Simulation summary

At the r2SCAN+U level, α-TiO shows an average phonon frequency of 349 cm^-1, a T_D derived from the average phonon frequency of 669 K, a maximum phonon gap width Δω_max of 30 cm^-1, a phonon zero-point energy E_ZP of 64.9 meV atom⁻¹ and a specific heat c_v at 298 K of 0.611 J/g·K. In the lab, TiO (phase not stated) shows a Debye temperature of 436 K (calorimetric, from heat capacity near 40 K, apparently counted per formula unit rather than per atom).

According to DFT-r2SCAN, CuMgYP2 (space group P3m1) has an yttrium phonon band centre of 146 cm^-1, a magnesium phonon band centre of 265 cm^-1, a copper phonon band centre of 108 cm^-1 and a phosphorus phonon band centre of 269 cm^-1.

At the r2SCAN+rVV10 level, TaMn2S6 (space group C2/m) shows a manganese phonon band centre of 211 cm^-1, a tantalum phonon band centre of 100 cm^-1 and a sulfur phonon band centre of 256 cm^-1.

According to DFT-r2SCAN, GaLi5O4 (space group Pbca) has a lithium phonon band centre of 441 cm^-1, a gallium phonon band centre of 252 cm^-1 and an oxygen phonon band centre of 421 cm^-1.